Formula & Symmetry & Case & Functional & Remark & Result \\
\hline
In3GaAl3P7 & Cm & neutral P vacancy (site 3 of 7), 42-atom cell & SOGGA & doubtful: the moment doesn't fit the electron count, so bands are partly filled on this k-mesh & net spin magnetisation per cell 0.875 Bohr magnetons; highest spin moment of any atom 0.051 Bohr magnetons \\
ordered Cd$_{0.75}$Zn$_{0.25}$S$_{0.75}$Te$_{0.25}$ & P3m1 & Au dopant on a Zn site, on 1 of 4 sublattice sites & rev-vdW-DF2 & doubtful & net spin magnetisation per cell 0.244 Bohr magnetons; highest spin moment of any atom 0.037 Bohr magnetons \\
Li$_{2}$Ti$_{6}$O$_{13}$ (lithium hexatitanate) & C2/m & Ta dopant on a Ti site (site 2 of 3), on 1 of 12 sublattice sites & vdW-DF2 & - & net spin magnetisation per cell 0.999 Bohr magnetons; highest spin moment of any atom 0.218 Bohr magnetons \\
FeLa$_{2}$LiO$_{6}$ & R-3 & neutral La vacancy, periodic cell with 40 atoms & DFT-PBEsol & not the ground state & net spin magnetisation per cell 15 Bohr magnetons; highest spin moment of any atom 2.152 Bohr magnetons \\
CuY$_{3}$GeSe$_{7}$ & P6$_{3}$ & Mn dopant on a Cu site, on 1 of 4 sublattice sites & DFT-PBEsol & doubtful: the moment doesn't fit the electron count, so bands are partly filled on this k-mesh & net spin magnetisation per cell 4.5 Bohr magnetons; highest spin moment of any atom 3.934 Bohr magnetons \\
NiBa$_{3}$Sb$_{2}$O$_{9}$ & P-3m1 & neutral O vacancy (next to 1 Ni and 1 Sb), periodic cell with 30 atoms & DFT (r2SCAN) & - & net spin magnetisation per cell 3.999 Bohr magnetons; highest spin moment of any atom 1.702 Bohr magnetons \\
InGa7TeSe7 & P1 & neutral Ga vacancy (site 3 of 7), 32-atom cell & HSE06+D3(BJ) & doubtful & net spin magnetisation per cell 0.500 Bohr magnetons; highest spin moment of any atom 0.180 Bohr magnetons \\
B1 aluminum nitride & - & Ge dopant on a N site, on 1 of 27 sublattice sites & DFT (r2SCAN) & - & net spin magnetisation per cell 0.999 Bohr magnetons; highest spin moment of any atom 0.306 Bohr magnetons \\
TiSi$_{2}$C$_{3}$ & Cm & Ga dopant on a Si site (site 1 of 4), on 1 of 16 sublattice sites & r2SCAN+D3(BJ) & - & net spin magnetisation per cell 1 Bohr magnetons; highest spin moment of any atom 0.316 Bohr magnetons \\
VPt3S2Se6 & - & Rh substituting for Pt (site 3 of 3) in a sheet, 16.7% Rh & DFT (r2SCAN) & - & net spin magnetisation per cell 1 Bohr magnetons; highest spin moment of any atom 1.167 Bohr magnetons \\
ordered BaSe$_{0.5}$Te$_{0.5}$ & R-3m & Bi dopant on a Te site, on 1 of 7 sublattice sites & DFT (r2SCAN) & - & net spin magnetisation per cell 1 Bohr magnetons \\
AgBC$_{4}$N$_{4}$ (silver tetracyanoborate) & P-43m & Lu dopant on an Ag site, on 1 of 4 sublattice sites & DFT-PBEsol & - & net spin magnetisation per cell 2 Bohr magnetons \\
SrTiO3 & Imma & N substituting for O (5-fold site), 16.7% N & DFT (LDA) & - & net spin magnetisation per cell 0.982 Bohr magnetons; highest spin moment of any atom 0.782 Bohr magnetons \\
WBa$_{2}$O$_{5}$ & Pnma & Ti dopant on a W site, on 1 of 4 sublattice sites & r2SCAN+D3(BJ)-ATM & - & net spin magnetisation per cell 2 Bohr magnetons; highest spin moment of any atom 0.706 Bohr magnetons \\
Rb$_{2}$MnCl$_{4}$ (rubidium tetrachloromanganate(II)) & I4/mmm & I dopant on a Cl site (next to 1 Mn), on 1 of 16 sublattice sites & r2SCAN+rVV10 & - & net spin magnetisation per cell 0.000 Bohr magnetons; highest spin moment of any atom 4.534 Bohr magnetons \\
ZnCd$_{5}$S$_{3}$Se$_{3}$ & P3m1 & neutral Cd vacancy (site 1 of 5), periodic cell with 36 atoms & DFT (LDA) & doubtful & net spin magnetisation per cell 0.006 Bohr magnetons; highest spin moment of any atom 0.001 Bohr magnetons \\
mullite-type Al$_{4}$Bi$_{2}$O$_{9}$ & - & Ge dopant on a Bi site, on 1 of 4 sublattice sites & DFT (r2SCAN) & - & net spin magnetisation per cell 1 Bohr magnetons; highest spin moment of any atom 0.174 Bohr magnetons \\
HfLa$_{2}$CaO$_{6}$ & R3 & Sb dopant on a Hf site, on 1 of 4 sublattice sites & r2SCAN+D3(BJ)-ATM & - & net spin magnetisation per cell 1 Bohr magnetons; highest spin moment of any atom 0.176 Bohr magnetons \\
Sn$_{2}$Sr$_{3}$O$_{7}$ & Cmcm & P dopant on an O site (site 2 of 4), on 1 of 14 sublattice sites & DFT (r2SCAN) & - & net spin magnetisation per cell 1 Bohr magnetons; highest spin moment of any atom 0.346 Bohr magnetons \\
Cu2MnSiSe4 & Pmn21 & Bi substituting for Si, 1 in 4 & r2SCAN+rVV10 & - & net spin magnetisation per cell 19 Bohr magnetons; highest spin moment of any atom 4.370 Bohr magnetons \\
Ba$_{8}$Sb$_{4}$OH$_{2}$ & I4/mmm & neutral H vacancy, periodic cell with 30 atoms & DFT (r2SCAN) & - & net spin magnetisation per cell 1 Bohr magnetons; highest spin moment of any atom 0.084 Bohr magnetons \\
CaAl$_{2}$O$_{4}$ (monocalcium aluminate) & P2$_{1}$/m & H dopant on an O site (site 3 of 4), dopant: H, 6.25% & HLE17 & - & net spin magnetisation per cell 1 Bohr magnetons; highest spin moment of any atom 0.117 Bohr magnetons \\
PdK$_{2}$F$_{3}$Cl & Amm2 & In dopant on a Pd site, on 1 of 4 sublattice sites & DFT-PBEsol & - & net spin magnetisation per cell 1 Bohr magnetons; highest spin moment of any atom 0.641 Bohr magnetons \\
ordered In$_{0.5}$Ga$_{0.5}$P$_{0.75}$As$_{0.25}$ & Pm & neutral Ga on the P site (site 3 of 6), periodic cell with 32 atoms & hybrid DFT (HSE06) & doubtful & net spin magnetisation per cell 0.500 Bohr magnetons; highest spin moment of any atom 0.079 Bohr magnetons \\
GeSi11 & R3 & neutral Si vacancy (site 3 of 7), 48-atom cell & mBEEF & - & net spin magnetisation per cell 2 Bohr magnetons; highest spin moment of any atom 0.207 Bohr magnetons \\
AcCN2F & P21/m & neutral C interstitial, 40-atom cell & DFT-PBEsol & - & net spin magnetisation per cell 2 Bohr magnetons; highest spin moment of any atom 0.273 Bohr magnetons \\
TiSiC$_{2}$ & P-4m2 & P dopant on a C site, dopant: P, 6.25% & DFT (LDA) & doubtful & net spin magnetisation per cell 0.005 Bohr magnetons; highest spin moment of any atom 0.001 Bohr magnetons \\
CuRaB$_{2}$O$_{5}$ & C2 & neutral B vacancy, periodic cell with 27 atoms & rev-vdW-DF2+U & - & net spin magnetisation per cell 4 Bohr magnetons; highest spin moment of any atom 0.730 Bohr magnetons \\
fergusonite lanthanum niobate & C2/c & Zn dopant on a Nb site, on 1 of 4 sublattice sites & PBEsol+SOC & - & net spin magnetisation per cell 2.981 Bohr magnetons; highest spin moment of any atom 0.667 Bohr magnetons; largest single-atom μ$_{orb}$ (magnitude) 0.013 Bohr magnetons \\
LaFe3B4O12 & R32 & S substituting for O (site 3 of 3), 4.17% S & optB88-vdW & not the ground state & net spin magnetisation per cell 30 Bohr magnetons; highest spin moment of any atom 4.091 Bohr magnetons \\
CoAuO$_{2}$ & P6$_{3}$/mmc & Zn dopant on a Co site, on 1 of 8 sublattice sites & DFT (LDA) & doubtful: the moment doesn't fit the electron count, so bands are partly filled on this k-mesh & net spin magnetisation per cell 0.751 Bohr magnetons; highest spin moment of any atom 0.075 Bohr magnetons \\
GaAl2BN4 & I-4 & Sn substituting for Ga, 1 in 5 & hybrid DFT (HSE06) & doubtful & net spin magnetisation per cell 0.000 Bohr magnetons; highest spin moment of any atom 0.000 Bohr magnetons \\